formula	symmetry	case	theory	result
Ag2MgSn2Cl8	Pnn2	carriers: holes	DFT-HSE06	hole mass in HSE06, in the lightest direction 0.48 mₑ; hole mass in HSE06, in the heaviest direction 2.65 mₑ; assured density-of-states mass of the holes in HSE06 0.81 mₑ; complexity factor of the holes in HSE06 1.3; assured complexity factor of the holes in HSE06 1.3; least vertical distance from the holes' band to the next, near its edge, in HSE06 0.05 eV
tetragonal ZrCuH(101) surface	#129	-	DFT-r2SCAN	surface energy 1.87 J/m²